GGA-PBEsol gives nickel atoms randomly occupying molybdenum lattice sites in molybdenum (Im-3m) (12.0 for every 100 atomic sites of the perfect crystal) a shortest Ni–Ni distance of 2.59 Å, a d_min(Ni–Mo) of 2.55 Å and a shortest Mo–Mo distance of 2.56 Å.